DFT results

r²SCAN+rVV10 run on Ag3S6Sc2Y (P-31m) finished: enthalpy of formation = -1.46 eV atom⁻¹
hybrid DFT (HSE06) run on KNbSe2 (P63/mmc) finished: enthalpy of formation = -1.14 eV atom⁻¹
DFT (r2SCAN) run on C15 Laves phase BaPt2 finished: enthalpy of formation = -0.86 eV atom⁻¹
r²SCAN+rVV10 run on CsPt2Al2 (I4/mmm) finished: enthalpy of formation = -0.55 eV atom⁻¹
optB86b-vdW run on Br2FPt (Immm) finished: enthalpy of formation = -0.55 eV atom⁻¹
r²SCAN+rVV10 run on As4O4Cl4 (I-4) finished: enthalpy of formation = -1.08 eV atom⁻¹
DFT (r2SCAN) run on Li5AlB4 (R-3m) finished: enthalpy of formation = -0.13 eV atom⁻¹
DFT (r2SCAN) run on F2Sn (C2/c) finished: enthalpy of formation = -2.42 eV atom⁻¹; vs observed: F2Sn (monoclinic, C2/c): formation enthalpy -649 kJ/mol